GaN, substitutional Li on the Ga site adjacent to substitutional Mn on the Ga site, q = +1, S = 1/2, approximate Cs symmetry
functional: HSE
remark: the ground state is unsure; may not be the lowest state of this charge; may be spin-contaminated
sum of Ga atomic spin populations: 0.11 electrons
sum of Li atomic spin populations: -0.02 electrons
sum of Mn atomic spin populations: 2.18 electrons
sum of N atomic spin populations: -1.27 electrons